First-principles data

- La4NiTe3 in Cmmm: r²SCAN+rVV10 unscreened Drude plasma frequency ħω_p 2.31 eV, smallest eigenvalue of the unscreened plasma frequency tensor 1.48 eV, lowest plasmon frequency 12.57 eV, solar absorptivity of the opaque material 62 %, daylight transmittance of a 10 nm film 52 %, width of the hyperbolic frequency range 0.00 eV
- Ba2Ag3ZnSb4 in P-4m2: r²SCAN+rVV10 λ_dip (reflectance) 720 nm, reflectivity at the dip wavelength 37 %
- ScNi2Ga3 in P6/mmm: r²SCAN Ga 4p orbital occupancy per atom 2.5, centroid of the occupied Ga 4p PDOS (E_F = 0) -4.05 eV
- Ga2GeSe4 in Cccm: r²SCAN+SOC r2SCAN gap with SOC 1.61 eV
- ordered Cs0.5Rb0.5N3 in I422: r²SCAN Cs 5p orbital occupancy per atom 6.0, barycentre of the filled part of the Cs 5p band referenced to the valence band edge E_v -6.93 eV, Rb 4p orbital occupancy per atom 6.0, barycentre of the filled part of the Rb 4p band referenced to the valence band edge E_v -9.89 eV, N 2p orbital occupancy per atom 3.3, barycentre of the filled part of the N 2p band referenced to the valence band edge E_v -3.86 eV
- Cr(Se2O5)(SeO4) in Cc: r²SCAN mean combined spin moment of each Cr atom and the polarization it induces 2 Bohr magnetons
- PbNiO3 in R3c: r²SCAN+U energy offset ΔE to the next same-spin valence band 0.20 eV
- La2Y3Ru2 in C2/m: r²SCAN Ru 4d orbital occupancy per atom 7.5, centroid of the occupied Ru 4d PDOS (E_F = 0) -2.00 eV
- ZrNiZn in P-62m: r²SCAN EFG V_zz (Zr) -2.83 ×10²¹ V/m², quadrupole asymmetry parameter for zirconium 0.22, size of the Zr NMR quadrupolar coupling C_Q 12.0 MHz, highest pure quadrupole resonance frequency of zirconium 3.58 MHz, EFG V_zz (Zn) 0.89 ×10²¹ V/m², quadrupole asymmetry parameter for zinc 0.78
- La2ZnRuO6 in P21/m: r²SCAN Ru 4d orbital occupancy per atom 5.9, barycentre of the filled part of the Ru 4d band referenced to the valence band edge E_v -3.65 eV, O 2p orbital occupancy per atom 4.9, barycentre of the filled part of the O 2p band referenced to the valence band edge E_v -3.62 eV
- diaspore-type scandium oxyhydroxide: r²SCAN O–H nearest-neighbor distance 0.98 angstrom, Sc–O nearest-neighbor distance 2.05 angstrom
- TlMnGe2Br8 in P-1: r²SCAN+U+rVV10 unsigned on-site spin magnetic moment (Mn, w/ SOC) 4.00 Bohr magnetons, total spin moment (SOC included) 4.01 μB per formula unit